ordered inverse spinel Mg$_2$MnO$_4$; r²SCAN+U; average volume per atom 10.2 Å^3/atom
T′-La2PdO4 (space group I4/mmm); r²SCAN+rVV10; magnetic moment 0.00 Bohr magnetons per atom
GaOCl (space group Pca21); DFT-HSE06; theoretical bandgap energy 4.37 eV
BaCo$_2$In$_9$ (space group P6/mmm); DFT-r2SCAN; average volume per atom 23.5 Å^3/atom
TaCoSi (space group Pnma); DFT-r2SCAN; average volume per atom 13.0 Å^3/atom
double perovskite La$_2$LiO$_6$Os; DFT-r2SCAN; crystallographic density D$_x$ 7.61 g/cm3; formation energy with respect to competing phases -46 meV/atom; cohesive energy of the solid 6.18 eV/atom
calcium magnesium nitride (space group P-3m1); DFT-r2SCAN; crystallographic density D$_x$ 2.97 g/cm3; formation energy with respect to competing phases -48 meV/atom; cohesive energy of the solid 4.00 eV/atom
KNi$_2$SeTe (space group I4mm), double counting: fixed, kelvin: 600; PBEsol+DMFT at 600 K with a fixed double counting; minimum of the magnetic-ion character at the VBM and at the CBM (DMFT, 0 if gapless or if the gap is set by a wide band) 0.0 %
Ir$_3$Pd$_2$Th$_3$ (space group Cmcm); DFT-PBE; average volume per atom 21.3 Å^3/atom
C$_3$MnN$_3$Ni (space group C2/m); DFT-r2SCAN; theoretical bandgap energy 0.23 eV
Na$_2$O$_2$Zn (space group Pbcn); DFT-r2SCAN; crystallographic density D$_x$ 3.69 g/cm3; formation energy with respect to competing phases -2 meV/atom; cohesive energy of the solid 3.40 eV/atom
potassium tetrafluoroiodate (space group P2/c); PBE0; theoretical smallest valence-to-conduction band separation at the same k-point 5.50 eV; crystallographic density D$_x$ 3.21 g/cm3; formation energy with respect to competing phases -18 meV/atom
ScGeTe (space group P4/nmm), no spin; DFT-r2SCAN; shear modulus 40 GPa; Young's modulus of elasticity 100 GPa
Li$_2$Se$_3$Sn (space group Cc); DFT-PBE; magnetic moment 0.00 Bohr magnetons per atom
UMoO4 (space group P2/c); r²SCAN+rVV10; average voltage vs. Li down to 0.05 V 0.81 V; capacity for lithium uptake on discharge to 0.05 V 539 mAh/g; ΔV/V (Li half-cell, discharged to 0.05 V) 67 %
Ca$_2$CoO$_6$Te (space group P2$_1$/c); r²SCAN+U; crystallographic density D$_x$ 5.11 g/cm3; formation energy with respect to competing phases -19 meV/atom
As$_5$Ni$_3$Si (space group P2/m); DFT-r2SCAN; ΔH$_f$ -0.23 eV/atom
AlMgY (space group R-3m); DFT-PBEsol; magnetic moment 0.00 Bohr magnetons per atom
AgBaF4 (space group I4/mcm); DFT-r2SCAN; shear modulus 17 GPa; Young's modulus of elasticity 47 GPa
FO$_4$PTh (space group Pnma); DFT-r2SCAN; theoretical smallest valence-to-conduction band separation at the same k-point 5.73 eV
MgBe2As2 (space group P-3m1), start: r²SCAN; G₀W₀@r²SCAN; minimum direct G0W0 band gap (r2SCAN starting point) 3.48 eV; ΔE$_g$ (direct minus fundamental, G0W0 from r²SCAN) 2.05 eV
PbMg(TeO3)2 (space group P-3m1); DFT-r2SCAN; crystallographic density D$_x$ 5.17 g/cm3; formation energy with respect to competing phases 93 meV/atom; cohesive energy of the solid 4.08 eV/atom
HfNbTe (space group P4/nmm); DFT-PBE; theoretical bandgap energy 0.00 eV
rubidium metatitanate (space group Cmcm); G₀W₀@r²SCAN, before the exciton; theoretical G₀W₀ quasiparticle gap (excitonic effects neglected) 6.04 eV